L12 Cu$_{3}$Pd, Pd-site Ag, 1 of 8 replaced by r²SCAN+SOC => substitution energy 0.6 eV
θ-manganese mononitride, Mn-site In, 1 of 16 replaced by vdW-DF2 (remark: doubtful: it includes the strain energy of another functional's geometry) => substitution energy 3.2 eV
C11b AlCr$_{2}$ (space group I4/mmm), Al-site Ir, 1 of 9 replaced by DFT (r2SCAN) => substitution energy 0.3 eV
Sc$_{4}$Ge$_{2}$O (space group I4/mmm), Ge-site In, 1 of 10 replaced by hybrid DFT (HSE06) => substitution energy 1.0 eV
SnTiScN (space group P$\bar{3}$m1), N-site C (next to 6 Ti), 1 of 8 replaced by SevenNet-l3i5 (machine-learned potential) => substitution energy 1.6 eV
Ag$_{2}$Na$_{4}$PSb (space group Amm2), Sb-site Ge, 1 of 4 replaced by DFT (LDA) (remark: doubtful: it includes the strain energy of another functional's geometry) => substitution energy 1.5 eV
Ru6GeSi5 (space group Pmmm), Mn substituting for Ru (14-fold site), 1 in 12 by DFT (r2SCAN) => substitution energy 0.9 eV
ZrHf$_{3}$S$_{7}$Se (space group Pm), Hf-site Pt (site 2 of 3), 1 of 6 replaced by r²SCAN+rVV10 => substitution energy 5.1 eV
LaPd6In (space group P4/mmm), Hg substituting for In, 1 in 4 by hybrid DFT (HSE06) (remark: doubtful: it includes the strain energy of another functional's geometry) => substitution energy 1.5 eV
antiperovskite SnBa$_{3}$O (space group Pm$\bar{3}$m), O-site Br, 1 of 8 replaced by GAM (remark: doubtful: it includes the strain energy of another functional's geometry) => substitution energy 2.3 eV
AlGaSc (space group P$\bar{6}$m2), Sc-site Hf, 1 of 12 replaced by SOGGA (remark: doubtful) => substitution energy 0.4 eV
Zn$_{5}$SSe$_{2}$Te$_{2}$ (space group I$\bar{4}$m2), Zn-site Al (next to 4 Te), 1 of 15 replaced by DFT (r2SCAN) => substitution energy 1.6 eV
CsRbNa2S2 (space group P4mm), Li substituting for Na, 1 in 8 by DFT-PBEsol => substitution energy -0.2 eV
Mn2IrN (space group P-6m2), Fe substituting for Mn, 1 in 18 by DFT-PBEsol => substitution energy 0.5 eV
Zr6N (space group C2/m), C substituting for N, 1 in 4 by DFT-PBEsol => substitution energy 2.4 eV
Ga$_{4}$In$_{2}$P$_{3}$As$_{3}$ (space group P1), In-site Sn (next to 2 As and 2 P), 1 of 4 replaced by PET-OMAD-S (machine-learned potential) => substitution energy 0.3 eV
RuTi$_{3}$ (space group Fm$\bar{3}$m), Ti-site Ta (next to 4 Ru and 4 Ti), 1 of 24 replaced by DFT-PBEsol (remark: doubtful: the cells may be in different spin or electronic states, so their differences needn't come from the stated change) => substitution energy 0.0 eV
AlFeRu$_{2}$ (space group R$\bar{3}$m), Fe-site Mn, 1 of 8 replaced by DFT-PBEsol => substitution energy -0.4 eV
TiWTa$_{4}$C$_{6}$ (space group P3m1), Ta-site Zr (site 2 of 4), 1 of 16 replaced by DFT-PBEsol => substitution energy -0.4 eV
TiMg$_{6}$O$_{8}$ (space group Fm$\bar{3}$m), Mg-site Ga, 1 of 24 replaced by PET-OMat-S+D3(BJ) (machine-learned potential) => substitution energy 3.1 eV
Sn$_{4}$ZnRh$_{2}$ (space group R$\bar{3}$m), Zn-site Cu, 1 of 4 replaced by AM05 (remark: doubtful: it includes the strain energy of another functional's geometry) => substitution energy 0.4 eV
kesterite CZGS, Cu-site Ga (site 1 of 2), 1 of 8 replaced by MACE-MPA-0 (machine-learned potential) => substitution energy 0.6 eV
V$_{2}$TiBaO$_{8}$ (space group P$\bar{3}$m1), O-site Br (1-fold site), 1 of 24 replaced by mBEEF (remark: doubtful: it includes the strain energy of another functional's geometry) => substitution energy 2.3 eV
SnVNb$_{14}$ (space group P4/mmm), Nb-site Zr (site 3 of 5), 1 of 28 replaced by DFT-PBEsol => substitution energy 0.2 eV